First-principles data

| Formula | Symmetry | System | Theory | Remark | Result |
|---|---|---|---|---|---|
| rhombohedral LaAlO3 | R-3c | Ca on La's site next to F on O's site | PBE0 | - | ε(+1/0) − Ev 0.51 eV |
| Ag1 Ga4 Te7 | Pmn2_1 | - | r2SCAN+rVV10 shifted to the HSE06 gap | - | linear absorption coefficient (direct transitions, 589 nm) 7.4 per μm |
| F15 Mn1 Na5 Zr2 | Cmcm | - | r2SCAN+SOC | - | orbital moment μL of Mn for b-axis magnetisation 0.002 μ_B; orbital moment μL of Mn for spins parallel to the a axis 0.002 μ_B |
| Fe1 Ge2 Rh1 | Pmc2_1 | - | r2SCAN+SOC | - | orbital moment μL of Fe for b-axis magnetisation 0.067 μ_B |
| Ba1 In1 Pt4 | F-43m | - | r²SCAN | - | electric field gradient Vzz at Pt -25.5 ×10²¹ V/m²; Pt quadrupolar asymmetry parameter ηQ 0.00 |
| CdGaSbS | R3m | - | r2SCAN+rVV10 | - | rms vibrational amplitude of sulfur in the c direction at 298 K 0.108 Å; square root of the mean-square displacement (MSD) of S along an axis normal to c at 298 K 0.114 Å |
| Pt3 Sc2 Si2 | Pbam | CB electrons | r2SCAN+SOC | The undoped crystal's own electrons and holes change the coefficient by 10 μV/K or more up to 10²¹ per cm³ at 300 K, up to 10²¹ at 600 K and up to 10²¹ at 900 K, and the second set's often at heavier doping and lower temperature too. Those values, of which some even have their sign reversed, hang on the overlap, and on giving electrons and holes the same relaxation time. HSE06 gives these bands no gap | Seebeck coefficient at room temperature and a carrier concentration of 1e+18 cm⁻³ 9 uV/K; Seebeck coefficient at room temperature and a carrier concentration of 1e+19 cm⁻³ 9 uV/K; Seebeck coefficient at room temperature and a carrier concentration of 1e+20 cm⁻³ 9 uV/K |
| B1 Ir3 Mg3 Zn2 | P-62m | - | r²SCAN | - | electric field gradient Vzz at Ir 3.93 ×10²¹ V/m²; Ir quadrupolar asymmetry parameter ηQ 0.80 |